- RhAuIn4 [P4/mmm], (001) surface, ending in 2 In over Rh: r²SCAN E$_{vac}$ − E$_{F}$ 3.73 eV
- wurtzite aluminum nitride [P6$_{3}$mc, #186], nearest-neighbor Mg$_\text{Al}$–C$_\text{N}$ pair: r²SCAN (remark: C_N–Mg_Al(+4) can rearrange into a lower defect; C_N–Mg_Al(+4) may not be converged; C_N(+4) may not be converged) E$_{b}$ (energy cost of separating the pair) for C$_\text{N}^{4+}$ + Mg$_\text{Al}^{0}$ → (C$_\text{N}$-Mg$_\text{Al}$)$^{4+}$ 2.54 eV
- MgCu2SiTe4 [I-42m], holmium atom occupying a copper lattice site: HSE (remark: further charges may be stable; 4f levels left out) (2+/+) double donor level above the valence band 0.72 eV, (2+/+) double donor level below the conduction band 0.84 eV, (+/0) donor level above the valence band 0.82 eV, (+/0) donor level below the conduction band 0.74 eV
- La$_{5}$ScZn$_{4}$ [P4/mmm, #123]: r²SCAN enthalpy of formation -0.24 eV/atom
- LaRh2B2C [I4/mmm], (112) surface, ending in B over LaRh2C: r²SCAN directionally averaged tensile surface stress 1.7 N/m
- skutterudite iridium triarsenide, C$_\text{As}$ defect, defect formation energy minimized over growth conditions: r²SCAN with HSE06 band edges energy of defect formation with the Fermi level at the gap centre 3.19 eV
- wurtzite gallium nitride [P6$_{3}$mc, #186], nearest-neighbor F$_\text{i}$–As$_\text{N}$ pair: HSE (remark: As_N–F_i can rearrange into a lower defect; F_i can rearrange into a lower defect) E$_{b}$ (energy cost of separating the pair) for As$_\text{N}^{0}$ + F$_\text{i}^{-}$ → (As$_\text{N}$-F$_\text{i}$)$^{-}$ -0.02 eV
- Ca$_{4}$P$_{6}$O$_{19}$ [P-1, #2], C$_\text{O}$ defect, Wyck. 2i, x/a = 0.39, y/b = 0.73, z/c = 0.72: r²SCAN with HSE06 band edges zero-phonon line for electron capture in charge state 0 4.46 eV, reorganization energy for electron capture by the q = 0 defect 1.66 eV, mean phonon energy of the q → q − 1 electron-capture transition with q = 0 82 meV, classical ΔE$_{b}$ for nonradiative electron capture at charge 0 1.18 eV, luminescence peak if a centre of charge 0 captures an electron radiatively 2.80 eV, emission FWHM at room temperature for electron capture in charge state 0 0.90 eV
- Mg$_{2}$SnSiP$_{4}$ [I-4, #82], (001) surface, outermost layer half a layer of P, subsurface MgSi and, on the other side, outermost layer half a layer of P, subsurface MgSn: r²SCAN mean surface excess energy per unit area 1.04 J/m^2, E − E$_{VBM}$ of occupied surface states 0.93 eV, depth of empty surface states below the conduction band minimum 0.74 eV, half the trace of the mean surface stress tensor (tensile positive) 1.2 N/m
- Li2CdSiS4 [Pmn21], Mg on Li's site, in the growth that favours it most: r²SCAN with HSE06 band edges (remark: further charges may be stable) defect formation energy at the valence band maximum (q = +1) -1.87 eV, defect formation energy at the valence band maximum (q = -1) 5.57 eV
- SbS$_{2}$ [C2/m, #12], (31-2) surface, outermost layer S, subsurface S, S and SbS, from the bulk band edges: HSE E$_{vac}$ − E$_{VBM}$ 5.46 eV
- strontium stannate (SrSnO$_{3}$) [Cmcm, #63], Sn$_\text{Sr}$ defect: r²SCAN with HSE06 band edges (2+/0) transition level above the valence band 2.36 eV, (2+/0) transition level below the conduction band 1.77 eV
- V$_{7}$S$_{12}$ [C2/m, #12]: r²SCAN+rVV10 exfoliation energy normalised by in-plane area 26.2 meV/Å², energy cost per atom of exfoliating a layer 37 meV/atom, exfoliation energy for a more favorable stacking order 27.6 meV/Å², monolayer density of states at the Fermi level 0.36 per eV per atom, single-layer work function Φ 6.16 eV
- K-phase YSiO$_{2}$N [C2/c, #15], self-trapped electron: r²SCAN (remark: By its imaginary polar vibration the perfect crystal would distort at 0 K, and these numbers are for the undistorted form) self-trapping energy 0.35 eV, level position below the CBM 1.73 eV, distortion energy E$_{dist}$ 1.38 eV
- WMoSe$_{4}$ [P-6m2, #187], V$_\text{Se}$ defect, most favourable growth environment for this defect, position 2i, (x, y, z) = (2/3, 1/3, 0.37): r²SCAN+rVV10 with HSE06 band edges energy of defect formation with the Fermi level at the gap centre 2.16 eV
- lanthanum yttrium oxide (LaYO$_{3}$) [Imma, #74], (010) surface, outermost layer half a layer of LaO, subsurface O: r²SCAN directionally averaged tensile surface stress 0.3 N/m
- Sr$_{4}$CaO$_{5}$ [I4/m, #87], V$_\text{Ca}$ defect: r²SCAN with HSE06 band edges emission FWHM at room temperature for electron capture in charge state -1 0.52 eV
- L21 Ni$_{2}$MnSb, (110) surface, outermost layer Ni$_{2}$MnSb, subsurface Ni$_{2}$MnSb: r²SCAN directionally averaged tensile surface stress 2.8 N/m
- Ba2BiSbO6 [R-3], Sb on Bi's site: r²SCAN with HSE06 band edges emission FWHM at room temperature for electron capture in charge state +1 0.56 eV
- AuV2S4 [Imm2], (010) surface, ending in half a plane of Au over 2 S, from the bulk band edges: HSE E$_{vac}$ − E$_{CBM}$ 4.17 eV
- BGO (bismuth germanate), V$_\text{O}^{0}$ defect, O-rich: r²SCAN formation energy before relaxation 4.20 eV, net moment change 0.0 μB
- Ba$_{5}$Al$_{5}$Sn [P-6m2, #187], (10-11) surface, outermost layer BaAl, subsurface Ba: r²SCAN E$_{vac}$ − E$_{F}$ 2.45 eV
- scandium aluminate perovskite, Al$_\text{i}$ defect: r²SCAN with HSE06 band edges (remark: further charges may be stable) no-phonon line energy for hole trapping by the defect in charge state +2 4.72 eV, reorganization energy for hole capture by the q = +2 defect 1.25 eV, ⟨ħω⟩ (h⁺ capture, initial q = +2) 69 meV, lower limit on the Huang–Rhys factor for hole capture by a center of charge +2 18.3, classical hole capture barrier (q = +2) 2.39 eV, luminescence peak if a centre of charge +2 captures a hole radiatively 3.47 eV
- K2Sn(NH2)6 [R-3], (0001) surface, ending in K over 3 H, from the bulk band edges: HSE E$_{vac}$ − E$_{VBM}$ 4.95 eV